Simulation summary

ωB97M-V/SMD//B3LYP-D4 predicts that the first intermediate in the aqueous cleavage of the Si-O bond of Si(OH)2-O in the ring Si(OH)2O(Si(OH)2O)2 (a cluster model of strained SiO2) by HF with H3O⁺ (3 further explicit waters, etchant at 1 mol/L, its parts already together, associative path; at this point: adduct) has a Wiberg bond index of the Si–O bond to the leaving group of 0.64, an IAO charge on the central Si atom of 1.93 e, a leaving-oxygen IAO charge of -1.02 e and a Si-F WBO (newly formed bond) of 0.51. ωB97M-V/SMD//B3LYP-D4 predicts that the Si(OH)<sub>2</sub>F-OSi(OH)<sub>3</sub> cluster model of SiO<sub>2</sub> in the second intermediate state of silicon–oxygen bond scission by HF<sub>2</sub>⁻ in water (3 further explicit waters, etchant at 1 mol/L, associative path; at this point: adduct) has a Wiberg bond index of the Si–O bond to the leaving group of 0.39, an IAO charge on the central Si atom of 1.97 e and a leaving-oxygen IAO charge of -0.90 e. ωB97M-V/SMD//B3LYP-D4 gives aqueous Si(CH(CH3)2)(OH)2-OSiH3 (before any attack on the bond shown by the dash) a Wiberg bond index of the Si–O bond to the leaving group of 0.71, an IAO charge on the central Si atom of 1.84 e, a leaving-oxygen IAO charge of -1.02 e, a HOMO energy of -10.158 eV and an E(LUMO) (may correspond to a diffuse state) of 0.814 eV. ωB97M-V/SMD//B3LYP-D4 predicts that the first intermediate in the aqueous cleavage of the Si-O bond of SiF3-OSi(OH)3 (a cluster model of SiO2) by HF with HCl (3 further explicit waters, etchant at 1 mol/L, its parts already together, associative path; at this point: adduct) has a Wiberg bond index of the Si–O bond to the leaving group of 0.68, an IAO charge on the central Si atom of 2.06 e and a leaving-oxygen IAO charge of -1.03 e.